Calculated properties

When monoclinic lanthanum vanadite is calculated with r²SCAN+U, the ΔE<sub>f</sub> is -3.27 eV per atom. We ran r²SCAN on a random alloy of Mn<sub>3</sub>Ag<sub>0.25</sub>Cu<sub>0.75</sub>N (space group Pm-3m, cubic) and found that its ΔE<sub>f</sub> is -0.32 eV per atom.